DFT results

We ran r2SCAN+rVV10 on the band of the Si-N stretch of NH2 bonded to Si (3 modes per cell) at the reacting site before the step N-H* + Si(nPr)(OMe)3 → N-Si(nPr)(OMe)2* + MeOH on β-Si$_{3}$N$_{4}$(0001) (NH$_{2}$: 6.0 nm⁻², NH: 6.0 nm⁻²) (cell area 1.5 nm²) (remark: not checked against measurements) and found that its infrared intensity (per cell, field normal to the surface) is 71 km/mol.
We ran r2SCAN+rVV10 on the band of the symmetric Mo-Cl stretch of Cl bonded to Mo (one mode per cell) at the reacting site after the step O-H* + O-MoOCl3* → (O)2MoOCl2* + HCl (earlier: MoOCl4 binds at O-H and loses Cl as HCl) on amorphous SiO$_{2}$ surface model (OH coverage = 4.1 nm⁻²) (cell area 1.5 nm²) (remark: not checked against measurements; one small patch, and a learned potential made the glass; the product may have lower forms; less sure, as it couples to atoms that were held) and found that its infrared intensity (per cell, field normal to the surface) is 0.3 km/mol.
When the band of the symmetric Si-Cl stretch of Cl bonded to Si (mixed with the skeletal bend at Si bonded to two Cl, O and Si; the 3rd highest in wavenumber of 3 such; one mode per cell) at the reacting site before the step O-Si(SiCl3)Cl2* + H2O → O-Si(SiCl3)Cl(OH)* + HCl (earlier: Si2Cl6 binds at O-H and loses Cl as HCl; SiCl3 = trichlorosilyl) on amorphous InGaZnO$_{4}$ surface model (OH coverage = 6.9 nm⁻²) (cell area 1.2 nm²) is calculated with rev-vdW-DF2 (remark: not checked against measurements; one small patch, and a learned potential made the glass), the infrared intensity (per cell, field normal to the surface) is 9.0 km/mol.
We ran r2SCAN+rVV10 on the band of the bend of SiH bonded to three Si (4 modes per cell) at the reacting site after the step SnH4(g) → SnH3* + H* (at two bonded surface atoms (bare Si and bare Si)) on otherwise H-covered Si(110) (1.3 nm² cell) (remark: not checked against measurements; the product may have lower forms) and found that its infrared intensity (per cell, field normal to the surface) is 18 km/mol.
When the band of the antisymmetric C-H stretch of CH3 bonded to three Ru (6 modes per cell) at the reacting site after the step AlMe2* → AlMe* + Me* (earlier: AlMe3 monomer dissociates at its bond to Me) on bare ruthenium (0001) substrate (cell area 1.0 nm²) is calculated with r2SCAN+rVV10 (remark: not checked against measurements; one Me had left the Al atom beforehand, which the equation doesn't show; the product may have lower forms), the infrared intensity (per cell, field normal to the surface) is 0.0 km/mol.
When the band of the symmetric C-H stretch of CH3 bonded to Si (3 modes per cell) at the reacting site after the step N-H* + SiMe3(NMe2) → N-SiMe3* + HNMe2 on aminated monoclinic HfO$_{2}$(001) with 3.8 bridging NH$_{2}$ and 3.8 bridging OH per nm² (cell area 1.1 nm²) is calculated with r2SCAN+rVV10 (remark: not checked against measurements; the product may have lower forms), the infrared intensity (per cell, field normal to the surface) is 1.7 km/mol.
We ran DFT-PBEsol on the band of the antisymmetric deformation of CH3 bonded to N (3 modes per cell) at the reacting site after the step SiMe3(NMe2) → SiMe3* + NMe2* on (2×1)-O on Mo(110), 0.5 ML, threefold hollow adsorption (cell area 1.1 nm²) (remark: not checked against measurements; the product may have lower forms) and found that its infrared intensity (per cell, field normal to the surface) is 0.4 km/mol.